First-principles data

Calculations on triclinic MoSe2O7 (space group P1) with DFT-r2SCAN yield a clamped-ion dielectric permittivity ε(∞) of 4.21.
With DFT-r2SCAN, we obtain for orthorhombic AlLi3Sb2 (space group Ibam) a clamped-ion dielectric permittivity ε(∞) of 9.69.
Calculations on orthorhombic MnSiP (space group Aea2) with DFT-r2SCAN yield a clamped-ion dielectric permittivity ε(∞) of 21.71, a lowest Γ-point optical vibrational wavenumber of 188 cm⁻¹ and an ω_max(Γ) with LO–TO splitting of 531 cm⁻¹.
Calculations on tetragonal LuLiO2 (space group I41/amd) with DFT-r2SCAN yield a clamped-ion dielectric permittivity ε(∞) of 3.65, a minimum optical vibrational frequency of 119 cm⁻¹, an ω_max(Γ) with LO–TO splitting of 681 cm⁻¹ and a frequency of Li vibrating in phase with its periodic images of 285 cm⁻¹.